DFT results

- the aqueous conversion of [Zr(OH)(H2O)6]³⁺ (pentagonal bipyramidal, singlet) to [Zr(OH)(H2O)7]³⁺ (dodecahedral, singlet), balanced by liquid water: PBE0-D3(BJ)/SMD//B3LYP-D4 with no outer waters (remark: not checked against measurements) standard Gibbs free energy change at 25 °C -0.6 kJ mol⁻¹
- diamond cubic Si, selenium at a substitutional site paired with the oxygen interstitial (Se_Si–O_i), charge 0, Cs symmetry: r2SCAN mean O–Si distance over 2 neighbors of the defect O atom in a 64-site cell with one k-point 1.618 Å, net integrated spin magnetization 0 Bohr magnetons
- In-doped Ta(110) (one substitutional dopant, site 2.2 Å below the surface): r2SCAN+rVV10 on rescaled rev-vdW-DF2 geometries (remark: the same calculation in rev-vdW-DF2 missed its lab check on pure metals) In-on-Ta defect formation energy E_f (chemical potentials: gas-phase InH3 − 3/2 H2 for In, elemental solid for Ta) -1.51 eV, impurity segregation energy, E(this site) − E(same site type 4.6 Å deep) 0.57 eV
- amorphous TiO2 with 4.1 OH per nm², carrying the product of Mo(CO)6 → Mo(CO)5* + CO, reaction Mo(CO)5* + H2 → Mo(CO)5(H2) (which leaves the surface), 1.46 nm² cell: r2SCAN+rVV10 (remark: not checked against measurements; one patch of a glass that a learned potential made) ΔE‡ (from the adsorbed state) 0.74 eV, apparent barrier (transition state vs. separated reactants) 0.67 eV, ΔE_rxn (separated reactants → adsorbed products) 0.17 eV, energy of the separated products relative to the separated reactants 0.88 eV, E_des of the gaseous product 0.71 eV
- gas-phase reaction RhHBr2 → RhBr + HBr: transition-state theory on PBE0-D3(BJ) (remark: not checked against measurements; the saddle lies below the separated products; the functionals disagree widely; a ground state's spin is unsure; spin-orbit coupling is treated only roughly; the products need a change of spin) log10 k_uni (s⁻¹) in the high-pressure limit at 200 °C 2.8, log10 k_uni (s⁻¹) in the high-pressure limit at 300 °C 4.7, log10 k_uni (s⁻¹) in the high-pressure limit at 400 °C 6.0
- substitutional defect (CH3)_Se in an unsupported 2H-WSe2 monolayer: dielectric-dependent range-separated hybrid r2SCAN favored charge state with the Fermi energy at the gap centre 1 e, maximum stable charge state 1 e, most negative thermodynamically stable charge -1 e
- diamond-cubic Ge, boron at a substitutional site paired with the oxygen interstitial (B_Ge–O_i), at the measured lattice, charge -1, atom: Ge with 1 O at 1.79 Å and 3 Ge at 2.43 Å, 1.8 Å from the defect: HSE06 ΔSCF on r2SCAN geometries (remark: such values missed their lab check; one k-point can split like atoms by about 0.3 eV; it made Ge-O's shifts about four times too small) E_B(Ge 2p) − E_B(Ge 2p, perfect crystal) 0.18 eV
- regular Si-Si bond site near the interface in model 3 of the SiO2/Si(001) stack, 1.6 Å into the Si from interface 1, total charge 0, reaction: Si-Si + HF → Si-F + H-Si: RPBE + transition-state theory with a kT/h prefactor (remark: one path at one site in one model; an end point may not be fully relaxed; not checked against measurements) lg(k_f/s⁻¹), ZPE-corrected, at 125 °C -7.9, lg(k_f/s⁻¹), ZPE-corrected, at 400 °C 0.9, base-10 logarithm of the reverse rate constant (s⁻¹) including zero-point energy at 125 °C -8.7, base-10 logarithm of the reverse rate constant (s⁻¹) including zero-point energy at 400 °C 0.4
- gas-phase ion-pair formation e⁻ + Ge(allyl)Cl3 → Ge(allyl)Cl2⁺ + Cl⁻ + e⁻: r2SCAN-D4//ωB97X-D3(BJ) (remark: not checked against measurements) 0 K thermochemical limit for the reaction 7.88 eV
- 2H-AlN, silicon atom occupying an aluminum lattice site (SiAl), charge 0, spin 1/2, about Cs symmetry, nucleus: Si with 4 N at 1.80 to 1.89 Å, part of the defect and with the most spin: PBEsol on HSE06 geometries (remark: this charge is never the stable one; the isotropic part lacks core polarization) A_iso(²⁹Si) -111 MHz, A_dip(²⁹Si) (A∥ = A_iso + 2A_dip) -14.8 MHz
- Mo interstitial in a-SiBCN with 8% H, charge +1, Fermi level at mid-gap, mean over cells' lowest sites: HSE06 on r2SCAN geometries (remark: not checked against measurements; the glass is a bond-switching model; the guest binds to a flaw of the glass in some cells; the glass settled further in some cells) E_sol (ref. free Mo atom) -4.32 eV
- [Al(C4H2O4)(H2O)4]+ in aqueous media, octahedral, singlet, ligand bound by 2 carboxyl O; ligand, in any protonation state: maleate: ωB97M-V/SMD//B3LYP-D4 with no outer waters E(HOMO) -10.219 eV, lowest virtual orbital energy ε_L (possibly a diffuse state) 0.283 eV, continuum solvation energy -513.4 kJ mol⁻¹, total dipole moment (COM origin) 24.04 D
- W(110) (clean) vs. a-SiO2 (4.1 OH nm⁻²), initial uptake of WCl5 after the inhibitor (dimethylamino)trimethylsilane (100 Pa; a full layer wherever it stays), precursor at 10 Pa: transition-state theory on rev-vdW-DF2//r2SCAN+rVV10 (no better than guessing on published processes) (remark: this method missed its lab check on sticking probabilities; first steps on ideal surfaces, not a film's selectivity; one patch of a glass that a learned potential made; the slab has a lower form; this approach missed its lab check on selectivity; uptake on W(110) may be too high) log10[uptake rate on W(110) / uptake rate on SiO2] at 250 °C 19.2
- bare TiN(100), bis(ethylcyclopentadienyl)ruthenium adsorbed on a full inhibitor layer of benzotriazole (bound by benzotriazole → C6H4N3* + ½ H2; 5.0 per nm²), less one molecule per cell,, 1.78 nm² cell: transition-state theory on rev-vdW-DF2//r2SCAN+rVV10 (remark: not checked against measurements; with estimated vibrations) log10 k_des (k_des in s⁻¹) for desorption of the intact molecule at 150 °C 12.7
- SiH2N(CH3)2 + CH4 abstraction channel of the gas-phase SiH3N(CH3)2 + CH3 reaction: transition-state theory with Eckart tunneling on PBE0-D3(BJ)//ωB97X-D3(BJ) log₁₀ of the second-order rate constant (cm³ molecule⁻¹ s⁻¹) in the infinite-pressure limit at 100 °C -14.4, log₁₀ of the second-order rate constant (cm³ molecule⁻¹ s⁻¹) in the infinite-pressure limit at 200 °C -14.0, log₁₀ of the second-order rate constant (cm³ molecule⁻¹ s⁻¹) in the infinite-pressure limit at 300 °C -13.7, log₁₀ of the second-order rate constant (cm³ molecule⁻¹ s⁻¹) in the infinite-pressure limit at 400 °C -13.5
- densified SiO2 glass, one N2 molecule: transition-state theory on r2SCAN+rVV10 (remark: not checked against measurements; the glass is a bond-switching model; uncertain by an order of magnitude or more; a real film may be far more permeable) base-10 logarithm of the dilute-gas permeability P in mol/(m s Pa) at 25 °C, median across 5 cells -50.8, base-10 logarithm of the dilute-gas permeability P in mol/(m s Pa) at 200 °C, median across 5 cells -37.8, base-10 logarithm of the dilute-gas permeability P in mol/(m s Pa) at 400 °C, median across 5 cells -31.1, base-10 logarithm of the dilute-gas permeability P in mol/(m s Pa) at 900 °C, median across 5 cells -24.3